Simulation summary

Crystal & Space group & Theory & Relative energy vs. the P4̄2m polymorph [meV atom⁻¹] \\
\hline
defect chalcopyrite ZnGa₂S₄ & I4̄, #82 & DFT (PBEsol) & -6.56 \\